| Compound | System | Theory | Remark | Chemical shift of the O K absorption edge onset vs. the same atom with the defect absent [eV] | E_centroid(with defect) − E_centroid(without defect) for the same atom's O K-edge absorption [eV] |
|---|---|---|---|---|---|
| low-density a-InGaZnO₄ model with ρ = 4.75 g·cm⁻³ | O atom (neighbours Zn at 2.00 Å (which has 4 O), In at 2.03 Å (6 O), In at 2.09 Å (5 O); 3.78 Å from the defect) at an O vacancy (charge 0; the missing O was bonded to 3 In; nearest metals In at 1.9 Å, In at 2.1 Å, In at 2.4 Å, Ga at 3.3 Å and Ga at 3.6 Å) | r2SCAN with a full core hole | such values missed their lab check; a learned potential made the glass | -0.50 | 0.40 |
| amorphous In-Ga oxide (In:Ga = 1:1) | O atom (of a hydroxyl; neighbours In at 2.18 Å (which has 6 O), In at 2.19 Å (6 O); H at 0.981 Å; 0.98 Å from the defect) at interstitial H (charge +1; as a hydroxyl; nearest metals In at 2.7 Å, In at 2.7 Å, In at 2.7 Å, Ga at 3.0 Å and In at 3.3 Å) | r2SCAN with a full core hole | such values missed their lab check; a learned potential made the glass | 1.64 | 1.08 |
| non-crystalline In–Ga–Zn oxide with [In]:[Ga]:[Zn] = 1:1:2 | O atom (neighbours Ga at 1.86 Å (which has 4 O), Zn at 2.09 Å (3 O), In at 2.12 Å (6 O), Zn at 2.13 Å (4 O); 3.5 Å from the defect) at an O vacancy (charge 0; the missing O was bonded to 3 In and 1 Zn; nearest metals In at 1.8 Å, Zn at 1.8 Å, In at 2.2 Å, In at 2.9 Å and Zn at 3.7 Å) | LAK with a full core hole on r2SCAN geometries | such values missed their lab check; a learned potential made the glass | 0.16 | 0.05 |
| non-crystalline In–Ga–Zn oxide with [In]:[Ga]:[Zn] = 10:1:1 | O atom (neighbours In at 2.13 Å (which has 5 O), In at 2.16 Å (5 O), In at 2.28 Å (6 O), In at 2.42 Å (5 O); 2.72 Å from the defect) at an O vacancy (charge 0; the missing O was bonded to 4 In; nearest metals In at 1.9 Å, In at 2.1 Å, In at 2.3 Å, In at 2.3 Å and In at 3.4 Å) | r2SCAN with half a core hole | such values missed their lab check; a learned potential made the glass | -0.36 | -0.11 |
| non-crystalline In–Ga–Zn oxide with [In]:[Ga]:[Zn] = 2:1:1 | O atom (neighbours Ga at 1.86 Å (which has 4 O), Ga at 1.97 Å (5 O), In at 2.11 Å (6 O); 2.4 Å from the defect) at an O vacancy (charge 0; the missing O was bonded to 2 Ga and 1 Zn; nearest metals Zn at 1.5 Å, Ga at 1.6 Å, Ga at 2.3 Å, Ga at 2.5 Å and Ga at 3.4 Å) | r2SCAN with half a core hole | such values missed their lab check; a learned potential made the glass | -0.58 | -0.37 |
| Ga₂O₃ in the amorphous state | O atom (neighbours Ga at 1.90 Å (which has 4 O), Ga at 1.91 Å (4 O), Ga at 1.96 Å (5 O); 2.48 Å from the defect) at an O vacancy (charge +2; the missing O was bonded to 3 Ga; nearest metals Ga at 2.3 Å, Ga at 2.4 Å, Ga at 2.7 Å, Ga at 3.0 Å and Ga at 3.3 Å) | LAK with a full core hole on r2SCAN geometries | such values missed their lab check; a learned potential made the glass | -0.17 | -0.24 |
| non-crystalline In–Ga–Zn oxide with [In]:[Ga]:[Zn] = 4:2:3 | O atom (neighbours In at 2.01 Å (which has 4 O), In at 2.17 Å (6 O), In at 2.30 Å (6 O), Zn at 2.32 Å (5 O); 2.28 Å from the defect) at an O vacancy (charge +2; the missing O was bonded to 2 In and 1 Zn; nearest metals Zn at 2.0 Å, In at 2.4 Å, In at 2.6 Å, In at 3.1 Å and Zn at 3.1 Å) | r2SCAN with half a core hole | such values missed their lab check; a learned potential made the glass | -0.49 | -0.03 |
| non-crystalline In–Ga–Zn oxide with [In]:[Ga]:[Zn] = 3:1:1 | O atom (neighbours Ga at 1.83 Å (which has 4 O), Zn at 2.02 Å (4 O), In at 2.22 Å (5 O), In at 2.41 Å (6 O); 3.08 Å from the defect) at an O vacancy (charge +2; the missing O was bonded to 2 In, 1 Ga and 1 Zn; nearest metals Zn at 2.1 Å, In at 2.5 Å, In at 2.5 Å, Ga at 2.7 Å and In at 3.5 Å) | r2SCAN with half a core hole | such values missed their lab check; a learned potential made the glass; includes a lasting rearrangement of the glass | 0.35 | -0.21 |
| non-crystalline In–Ga–Zn oxide with [In]:[Ga]:[Zn] = 5:1:6 | O atom (neighbours Ga at 1.91 Å (which has 3 O), Zn at 1.96 Å (4 O), Zn at 2.02 Å (4 O), Zn at 2.05 Å (4 O); 2.48 Å from the defect) at an O vacancy (charge 0; the missing O was bonded to 1 In, 1 Ga and 2 Zn; nearest metals Ga at 1.5 Å, In at 2.0 Å, Zn at 2.1 Å, Zn at 2.8 Å and Zn at 2.9 Å) | LAK with a full core hole on r2SCAN geometries | such values missed their lab check; a learned potential made the glass | 0.19 | 0.27 |
| In₂O₃ in the amorphous state | O atom (neighbours In at 2.17 Å (which has 5 O), In at 2.22 Å (5 O), In at 2.28 Å (4 O), In at 2.32 Å (6 O); 3.64 Å from the defect) at an O vacancy (charge 0; the missing O was bonded to 3 In; nearest metals In at 1.5 Å, In at 1.8 Å, In at 3.0 Å, In at 3.6 Å and In at 3.7 Å) | r2SCAN with half a core hole | such values missed their lab check; a learned potential made the glass | -0.49 | -0.27 |
| non-crystalline In–Ga–Zn oxide with [In]:[Ga]:[Zn] = 1:3:2 | O atom (of a hydroxyl; neighbours Ga at 1.91 Å (which has 4 O), Ga at 1.95 Å (4 O); H at 0.993 Å; 0.99 Å from the defect) at interstitial H (charge +1; as a hydroxyl; nearest metals Ga at 2.4 Å, Ga at 2.5 Å, Ga at 2.5 Å, Ga at 2.7 Å and In at 3.2 Å) | r2SCAN with half a core hole | such values missed their lab check; a learned potential made the glass | 2.00 | 1.38 |
| amorphous In-Ga-Zn oxide (In:Ga:Zn = 3:1:2) | O atom (of a hydroxyl; neighbours Zn at 1.94 Å (which has 4 O), Zn at 2.11 Å (4 O), In at 2.30 Å (6 O); H at 0.975 Å; 0.98 Å from the defect) at interstitial H (charge +1; as a hydroxyl; nearest metals Zn at 2.3 Å, Zn at 2.5 Å, Zn at 2.5 Å, In at 2.6 Å and In at 2.7 Å) | r2SCAN with a full core hole | such values missed their lab check; a learned potential made the glass | 1.93 | 0.96 |
| amorphous In-Zn mixed oxide with a molar In-to-Zn ratio of 1:1 | O atom (neighbours Zn at 1.97 Å (which has 3 O), In at 2.12 Å (5 O), In at 2.23 Å (5 O), In at 2.27 Å (6 O); 2.7 Å from the defect) at an O vacancy (charge +2; the missing O was bonded to 2 In and 2 Zn; nearest metals Zn at 2.3 Å, In at 2.5 Å, In at 2.7 Å, Zn at 3.1 Å and Zn at 3.2 Å) | r2SCAN with a full core hole | such values missed their lab check; a learned potential made the glass | -0.12 | 0.01 |
| amorphous In-Ga-Zn oxide (In:Ga:Zn = 5:1:3) | O atom (neighbours In at 2.07 Å (which has 5 O), In at 2.12 Å (6 O), In at 2.23 Å (5 O), In at 2.28 Å (5 O); 2.43 Å from the defect) at an O vacancy (charge +2; the missing O was bonded to 3 In; nearest metals In at 2.1 Å, In at 2.4 Å, In at 2.5 Å, Ga at 3.1 Å and Zn at 3.5 Å) | r2SCAN with half a core hole | such values missed their lab check; a learned potential made the glass | -0.10 | 0.42 |
| non-crystalline In–Ga–Zn oxide with [In]:[Ga]:[Zn] = 1:3:6 | O atom (neighbours Ga at 1.85 Å (which has 4 O), Ga at 1.85 Å (4 O), Zn at 2.02 Å (3 O); 3.46 Å from the defect) at an O vacancy (charge 0; the missing O was bonded to 1 Ga and 2 Zn; nearest metals Ga at 1.5 Å, Zn at 1.6 Å, Zn at 2.6 Å, Ga at 2.9 Å and Zn at 3.7 Å) | r2SCAN with a full core hole | such values missed their lab check; a learned potential made the glass; includes a lasting rearrangement of the glass | -0.71 | 0.18 |